DFT results

Compound; Case; Method; Remark; Result
Bi6 S5 Se3 Te1; two-dimensional crystal; GGA-PBEsol; doubtful: the cell and its end members may not have kept one structure; energy of mixing from Bi2Te2Se and Bi2S2Se as such sheets -6.276 meV/atom
CoNiSi4; (100) film, about 8 Å thick ({110} on the underlying cubic axes), with Pt for the outermost Co; DFT-LDA; -; computed band gap 0.00 eV